formula & system & theory & remark & result \\
\hline
stack of two WSSe monolayers with opposing dipoles (Se-W-S/S-W-Se) in the AbA BcB arrangement & biaxial strain of +4%, stacking sequence read from the bottom up, capital letters denote anions & optB86b-vdW & not checked against measurements; sensitive to the choice of valence shells & interlayer distance between facing atomic planes 2.977 Å \\
a bilayer of PtSSe (Se-Pt-S from the bottom) on SnS2 in AbC AcB stacking & sites lettered from the bottom, anions in capitals, strained to a common lattice & rev-vdW-DF2 & not checked against measurements; sensitive to the choice of valence shells & interlayer distance between facing atomic planes 2.980 Å \\
bilayer of MoSiGeN4 (N-Si-N-Mo-N-Ge-N from the bottom) on MoSi2N4 in AbBcBbA BaAcAaB stacking & sites labeled bottom to top, uppercase for anions and lowercase for cations, strained to the same lattice parameter & LDA & not checked against measurements & interlayer distance between facing atomic planes 2.832 Å; potential step ΔV (upper minus lower vacuum) -568.1 mV; rigid-layer shear mode frequency 25.3 cm⁻¹; layer-breathing mode (LBM) frequency for rigid layers 30.7 cm⁻¹ \\
a bilayer of WSiGeN4 (N-Ge-N-W-N-Si-N from the bottom) on WSiGeN4 (N-Si-N-W-N-Ge-N from the bottom) in AbBcBbA BcCaCcB stacking & sites lettered from the bottom, anions in capitals & LDA & not checked against measurements & interlayer distance between facing atomic planes 2.861 Å; potential step ΔV (upper minus lower vacuum) 92.6 mV; rigid-layer shear mode frequency 14.3 cm⁻¹; layer-breathing mode (LBM) frequency for rigid layers 22.9 cm⁻¹; ⟨φ⟩_top − ⟨φ⟩_bottom (layer averages of the electrostatic potential at the atoms) 91.1 mV \\
GaSe-type In$_2$SSe bilayer in AbbA BccB stacking with the layers facing each other through their S planes, each layer S-In-In-Se from the interface outward & stacking listed bottom to top, anions in uppercase & LDA & not checked against measurements & interlayer distance between facing atomic planes 2.748 Å; potential step ΔV (upper minus lower vacuum) 28.4 mV; rigid-layer shear mode frequency 16.8 cm⁻¹; layer-breathing mode (LBM) frequency for rigid layers 26.5 cm⁻¹; ⟨φ⟩_top − ⟨φ⟩_bottom (layer averages of the electrostatic potential at the atoms) 26.1 mV \\
antiparallel bilayer of boron phosphide in Ab Cb stacking & stacking listed bottom to top, anions in uppercase & r²SCAN+rVV10 & - & interlayer distance between facing atomic planes 3.694 Å; rigid-layer shear mode frequency 33.4 cm⁻¹; layer-breathing mode (LBM) frequency for rigid layers 68.6 cm⁻¹ \\
bilayer of MoSiGeN4 (N-Si-N-Mo-N-Ge-N from the bottom) on WSi2N4 in AbBcBbA BaAcAaB stacking & sites labeled bottom to top, uppercase for anions and lowercase for cations, strained to the same lattice parameter & r²SCAN+rVV10 & not checked against measurements & interlayer distance between facing atomic planes 2.884 Å; potential step ΔV (upper minus lower vacuum) -578.2 mV; rigid-layer shear mode frequency 22.8 cm⁻¹; layer-breathing mode (LBM) frequency for rigid layers 31.6 cm⁻¹; 2D electron density lost by the bottom layer to the top layer 0.03 ×10¹² cm⁻² \\
CdCl$_2$ (top)/HfSe$_2$ (bottom) bilayer with antiparallel alignment and AbC AcB stacking & sites labeled bottom to top, uppercase for anions and lowercase for cations, strained to the same lattice parameter & rev-vdW-DF2 & not checked against measurements; sensitive to the choice of valence shells & interlayer distance between facing atomic planes 3.059 Å \\
vdW bilayer of GaS with zero twist angle and AbbA BccB stacking & biaxial strain of -2%, stacking sequence read from the bottom up, capital letters denote anions & optB86b-vdW & not checked against measurements & interlayer distance between facing atomic planes 3.156 Å; potential step ΔV (upper minus lower vacuum) -17.1 mV; rigid-layer shear mode frequency 15.5 cm⁻¹; layer-breathing mode (LBM) frequency for rigid layers 29.9 cm⁻¹; ⟨φ⟩_top − ⟨φ⟩_bottom (layer averages of the electrostatic potential at the atoms) -16.9 mV \\
bilayer of HfSSe (S-Hf-Se from the bottom) in AbC AbC stacking & stacking listed bottom to top, anions in uppercase & rev-vdW-DF2 & not checked against measurements; sensitive to the choice of valence shells & interlayer distance between facing atomic planes 2.989 Å \\
stack of two MoSSe monolayers with opposing dipoles (Se-Mo-S/S-Mo-Se) in the AbA BcB arrangement & biaxial strain of -2%, stacking sequence read from the bottom up, capital letters denote anions & r²SCAN+rVV10 & not checked against measurements & interlayer distance between facing atomic planes 3.096 Å; potential step ΔV (upper minus lower vacuum) -60.4 mV; rigid-layer shear mode frequency 18.8 cm⁻¹; layer-breathing mode (LBM) frequency for rigid layers 32.1 cm⁻¹; energy difference between the two topmost valence bands at K 62 meV; ⟨φ⟩_top − ⟨φ⟩_bottom (layer averages of the electrostatic potential at the atoms) -59.0 mV \\
a bilayer of α-In2Se3-type Al2Se3 (fourfold side down) on α-In2Se3-type Al2Se3 (fourfold side up) in AcBbA BaAcB stacking & sites lettered from the bottom, anions in capitals & rev-vdW-DF2 & not checked against measurements; sensitive to the choice of valence shells & interlayer distance between facing atomic planes 3.315 Å \\